Calculated properties

- Ni₂AuInBi (P3m1, no. 156), (112̄0) slab, thickness t = 8.7 Å: DFT-LDA (remark: doubtful: it includes the strain energy of another functional's geometry) surface energy 1.33 J/m²